{"compound": "Si4Ge2As3P3", "system": "sheet", "method": "HSEsol", "remark": "doubtful", "CBM depth below vacuum [eV]": 3.7}
{"compound": "4H-S2Sn", "system": "2D sheet, 2-layer", "method": "PBE0@PBE", "CBM depth below vacuum [eV]": 4.7, "measured": "S2Sn (P-3m1): electron affinity 4.2 eV"}
{"compound": "TeYb", "system": "thin (001)-oriented layer, t ≈ 12 Å, outermost Yb atoms replaced with Zn", "method": "HSEsol", "remark": "doubtful: this k-mesh is coarse for a metal", "work function φ [eV]": 5.7}
{"compound": "(010)-oriented LiMg2Sn surface", "space_group": "Cm", "system": "5.0 Å thick film", "method": "PBE", "work function φ [eV]": 3.5}
{"compound": "PbWS4", "space_group": "I41/a", "system": "(001) surface, 11.6 Å film", "method": "LDA", "CBM depth below vacuum [eV]": 5.3}
{"compound": "CSi", "space_group": "P-6m2", "system": "2D sheet, number of layers: 1", "method": "PBE0@PBE", "calculated VBM–CBM gap [eV]": 4.0, "measured": "bulk CSi (hexagonal, P63mc): band gap 3.26 eV"}
{"compound": "Ge4N8SiSn", "space_group": "P1", "method": "PBEsol+D3", "remark": "doubtful", "hole eff. mass (directional harmonic avg.) [m0]": 1.384}
{"compound": "CdMn3Te4", "space_group": "P-3m1", "method": "PBE", "remark": "not the ground state", "lowest optical phonon frequency at Γ (imaginary shown as negative) [cm⁻¹]": 40.56}